Calculated properties

We ran r2SCAN on interstitial hydrogen in amorphous indium magnesium oxide (In:Mg = 5:1) (charge -1, hydroxyl O bonded to In at 2.15 and 2.15 Å, next O at 1.48 Å from H) (remark: a learned potential made the glass; this method's wavenumbers just missed their lab check) and found that its harmonic vibrational frequency of the O-H stretch is 2896 cm-1, its R_O-H is 1.001 Å and its Bader charge of the hydrogen atom is 0.63 e.

When the reaction O-H* + O-SiH3* → (O)2SiH2* + H2 (later ligand exchange; following O-H* + SiH3(NiPr2) → O-SiH3* + HNiPr2; the grafted Si is bonded to one O of the surface) on Si(100)-(2×1), with one OH and one H on each dimer, and every OH on the same side of the row (1.18 nm² cell) is calculated with HSE06-D3(BJ)//r²SCAN+rVV10 (remark: r2SCAN+rVV10 missed its lab check on barriers; may be largely strain), the energy barrier is 1.67 eV and the activation barrier for the reverse reaction, starting from the adsorbed products is 2.21 eV.

When (0001)-oriented wurtzite Al$_{0.67}$Sc$_{0.33}$N between shorted (110)-oriented molybdenum electrodes (8 cation planes thick, ordered alloy with zigzag chains of the rarer cation, bcc Mo strained to fit the film, abrupt single-domain model, with Sc in place of all the outermost cations at its top interface, polarized away from the top interface) is calculated with RPBE on r²SCAN+rVV10 geometries (remark: not checked against measurements; carriers spilled into the film in r2SCAN+rVV10, so barriers and fields reflect a pinned band edge, not the interface), the n-type Schottky barrier shift at the top interface with respect to the stoichiometric case is -1.32 eV.

When an O atom (neighbours Ga at 1.86 Å (which has 4 O), Ga at 2.06 Å (6 O), In at 2.20 Å (5 O), In at 2.23 Å (5 O)) in a-InGaZnO (In:Ga:Zn = 2:3:1) (pristine structure from quench run 4, 1 eV line broadening, absolute energy scale set by the measured peak of ZnO) is calculated with r²SCAN with a full core hole (remark: not checked against measurements; a learned potential made the glass), the absolute height of the 1st of 2 peaks in the oxygen K-edge absorption spectrum is 1.30 Mb and the σ$_{abs}$ at O K-edge peak 2 of 2 is 0.79 Mb.

We ran ωB97M(2) with measured sublimation enthalpies on the reaction IrF6(g) + Zn(C2H5)2(g) → Ir(s) + Zn(g) + 2 C2H2(g) + 6 HF(g) (remark: the same calculation in ωB97M-V missed its lab check) and found that its enthalpy change of the reaction at 298 K is -1.17 eV.

When a Ga atom (bonded to 4 O; 2.65 Å from the defect) at interstitial H (charge -1; as a hydroxyl; nearest metals Ga at 2.3 Å, Ga at 2.5 Å, Ga at 2.6 Å, Ga at 2.7 Å and Ga at 2.9 Å) in amorphous indium-gallium oxide (1:5 In:Ga) is calculated with HSE06 on r²SCAN geometries (remark: such values missed their lab check; a learned potential made the glass; metals trap two of the electrons, and in HSE06 such forms are almost never as stable as charge +1; includes a lasting rearrangement of the glass), the C_Q (e²qQ/h) of ⁷¹Ga is 17.5 MHz.

When Nb ad-cluster of 3 atoms on a freestanding MoS$_{2}$ sheet one layer thick, lacking one in 16 of its top S atoms (not reacted with the substrate) is calculated with r²SCAN+rVV10 (remark: this method missed its lab check; rests on an intact structure that is metastable against reacting with the surface; the flat form isn't level), the energy of the heaped or upright form relative to the flat-lying form is 0.61 eV.

When an O atom (bonded to 3 Ga and 1 Zn; 3.95 Å from the defect) at an O vacancy with one H 3.1 Å away (charge -1; as H on metal; the missing O was bonded to 3 Ga; the metals nearest to the vacant site are Ga at 1.6 Å, Ga at 2.3 Å, Ga at 2.6 Å, Ga at 3.0 Å and Zn at 3.2 Å) in amorphous In-Ga-Zn oxide (In:Ga:Zn = 1:4:1) is calculated with HSE06 on r²SCAN geometries (remark: such values missed their lab check; a learned potential made the glass; it may ionize in a larger cell; metals trap two of the electrons, and in HSE06 such forms are almost never as stable as charge +1; includes a lasting rearrangement of the glass), the ¹⁷O NMR quadrupolar coupling parameter C_Q is 2.18 MHz.